Simulation summary

compound	space group	system	method	substitution energy [eV]
YAgCu	I4mm	Sc replacing Y (ScY), 1 out of 9	PET-OMat-S (machine-learned potential)	0.05